In4NAs2Sb (P3m1); r²SCAN; formation energy from the elements -0.05 eV atom⁻¹
RbCsNa2SeS (Imm2); MACE-MPA-0 (machine-learned potential) (remark: without LO-TO splitting); highest optical phonon frequency at Γ 206 cm-1
Bi$_{2}$S$_{3}$ (bismuth(III) sulfide) (R$\bar{3}$c); HSE; density ρ 6.132 g/cm³; average distance from each atom to its closest neighbor 2.748 Å; lattice parameter a 7.207 Å; lattice parameter c 18.57 Å; mean bond length between the S site and its 8 nearest neighbours 3.244 Å; vs measured: Bi2S3 (Pnma): density 6.73 g/cm³
CoPd$_{7}$ (Fm$\bar{3}$m); r²SCAN; spin polarisation of the electronic states near the Fermi level -45.89 %; isotropic shear modulus μ (Hill approximation) 66.06 GPa; E$_{VRH}$ 176.8 GPa; C$_{11}$ 237.2 GPa; C$_{12}$ 154.1 GPa; C$_{44}$ 90.14 GPa
AsN$_{3}$Nb$_{2}$Ta$_{2}$ (Pmm2), biaxially strained by +1.6% in the (001) plane; r²SCAN; average volume per atom 12.7 Å³/atom
Ag$_{2}$CaMg$_{2}$ (I4/mmm), (100)-plane biaxial strain: +2%, cell clamped out of plane; GGA-PBEsol; average DOS within approximately ±0.2 eV of the Fermi level 0.497 states/eV per atom; total energy per atom referenced to zero strain 6.149 meV per atom; average in-plane stress (tensile positive) 2.046 GPa
Bi$_{2}$Te$_{3}$ (bismuth telluride) (P2$_{1}$/m); GGA-PBEsol; lowest optical-branch frequency at the BZ center (negative for an imaginary mode) 32.73 cm-1
BIn$_{2}$P$_{3}$ (I$\bar{4}$m2); PET-MAD-S 1.6 (machine-learned potential); lowest optical-branch frequency at the BZ center (negative for an imaginary mode) 60.61 cm-1
BO$_{2}$SeY (Cmc2$_{1}$); LMBJ (remark: doubtful); orientationally averaged effective hole mass (harmonic average) 0.982 m₀
Pd$_{3}$W (I4/mmm), at p = 5 GPa; HSE (remark: without LO-TO splitting); highest optical phonon frequency at Γ 242 cm-1
La$_{2}$O$_{5}$Pd$_{2}$ (P4$_{2}$/m); r²SCAN; lowest optical-branch frequency at the BZ center (negative for an imaginary mode) 98.01 cm-1; average high-frequency dielectric constant 6.573; long-wavelength refractive index n$_{∞}$ averaged over polarisation directions 2.564
CaFeOTe (P2$_{1}$/m); HSE; average volume per atom 20.7 Å³/atom
MnPd2Ga (Fm-3m); HSEsol (remark: without LO-TO splitting); highest optical phonon frequency at Γ 222 cm-1
Al$_{2}$GaN$_{4}$Sc (Cmmm), +0.75% axial strain in the [100] direction; HSE; calculated smallest valence-to-conduction band gap at the same k-point 3.567 eV; total energy per atom referenced to zero strain 0.661 meV per atom; stress along the uniaxial loading direction (positive for tension) 2.997 GPa
half-Heusler sodium zinc antimonide (F$\bar{4}$3m); r²SCAN+D3(BJ); formation energy from the elements -0.37 eV atom⁻¹
SnSi3 (P3m1), -1% uniaxial strain along [0001]; evGW@r²SCAN (remark: doubtful); calculated bandgap energy 0.64 eV
ScAlO$_{3}$ (scandium aluminate) (R3c); GGA-PBEsol; formation energy from the elements -3.32 eV atom⁻¹
BiS$_{4}$Ta (I4$_{1}$/a); GAM; conduction-band effective mass 0.54 m₀
Mg$_{2}$ScSn (P4/mmm), biaxially strained by +1.2% in the (001) plane; WC (remark: without LO-TO splitting); highest optical phonon frequency at Γ 270 cm-1
Ir$_{3}$RuSr$_{8}$ (Pm$\bar{3}$m), +1% axial strain in the [111] direction; GGA-PBEsol; average DOS within approximately ±0.4 eV of the Fermi level 0.725 states/eV per atom; total energy per atom referenced to zero strain 0.181 meV per atom; stress along the uniaxial loading direction (positive for tension) 0.207 GPa
CsLi3Cl4 (Cmmm); r²SCAN; highest Gamma-point phonon wavenumber of the calculated cell 308.6 cm-1
AgF$_{6}$SnTl (P312); SevenNet-l3i5 (machine-learned potential); K$_{0}$ 22 GPa
Mg2Cd3Se5 (I-4m2); r²SCAN; K$_{0}$ 51 GPa
Cu2Ni (Cmcm); r²SCAN+SOC; average DOS within approximately ±0.2 eV of the Fermi level 0.448 states/eV per atom